tetragonal ordered Ba0.5Sr0.5TiO3 (space group I4mm, tetragonal); LAK (remark: doubtful: it includes the strain energy of another functional's geometry); energy of formation: -3.46 eV per atom
tetragonal ordered Al0.25In0.25Ga0.5Sb (space group P-42m, tetragonal); PET-OMAD-S (machine-learned potential); energy of formation: -0.10 eV per atom
hexagonal Pd3Zn2Ca (space group P6/mmm, hexagonal); DFT-PBE; energy of formation: -0.62 eV per atom
In5As4Sb (space group R3m); PET-OMAD-S (machine-learned potential); energy of formation: -0.16 eV per atom
orthorhombic CrVO4 (space group Cmcm); DFT (LDA); energy of formation: -2.50 eV per atom
hexagonal NbSe2 (space group P63/mmc, hexagonal), 2D slab, layer count 1; PET-OMAD-S (machine-learned potential) (remark: doubtful: it includes the strain energy of another functional's geometry); energy of formation: -0.86 eV per atom
Zn5S3Se2 (space group R3m); PET-MAD-S 1.6 (machine-learned potential); energy of formation: -0.95 eV per atom
1T-PtSe2; DFT-r2SCAN (remark: doubtful: it includes the strain energy of another functional's geometry); energy of formation: -0.42 eV per atom
hexagonal ordered InTe0.5Se0.5 (space group P63mc, hexagonal); DFT-r2SCAN (remark: doubtful: it includes the strain energy of another functional's geometry); energy of formation: -0.55 eV per atom
monoclinic Al2Sc2YN5 (space group C2/m, monoclinic); SevenNet-0 (machine-learned potential); energy of formation: -1.49 eV per atom
orthorhombic MoGeSi (space group Cmmm, orthorhombic); DFT-PBE; energy of formation: -0.29 eV per atom
Si8C7Ge (space group Pm); DFT-r2SCAN (remark: doubtful: it includes the strain energy of another functional's geometry); energy of formation: -0.08 eV per atom